Calculated properties

Within r2SCAN+rVV10, an N atom (bonded to 2 C and Hf; one of 2 alike) of intact adsorbed Hf(NMe2)4 on amorphous HfO$_{2}$ surface with OH at an areal density of 6.7 nm⁻² (at a coverage of 0.84/nm²) (remark: one small patch, and a learned potential made the glass; at best metastable, as a reacted form is lower; a bond of the surface opens) is found to have a r(N-C) of 1.45 angstrom, a r(N-Hf) of 2.07 angstrom and a Δz above the uppermost heavy atom of the adsorbate-free surface of 3.6 angstrom.
Within r2SCAN+rVV10, SiH4 adsorbed on methyl-functionalized amorphous SiO$_{2}$ (model of SiOCH) with 2.8 Si-CH$_{3}$/nm² and 1.4 OH/nm² (A = 1.45 nm² per cell) (remark: one patch of a glass that a learned potential made; the slab may have a lower form) is found to have a nearest-neighbor distance from the molecule's Si to surface O of 3.48 angstrom and a net QTAIM (Bader) charge of the adsorbed species of 0.01 e.